First-principles data

As<sub>2</sub>BaMg<sub>2</sub> (Fddd, orthorhombic)
functional: r2SCAN0
remark: doubtful: it includes the strain energy of another functional's geometry
relative energy E<sub>rel</sub> (reference: I4/mmm structure): 31.99 meV atom⁻¹